First-principles data

formula	symmetry	method	remark	E_mix (ref. InGa2 and InGe2, both I4/mmm) [meV per atom]
In2Ga3Ge	Pm	HISS	doubtful: the cell and its end members may not have kept one structure	-3.514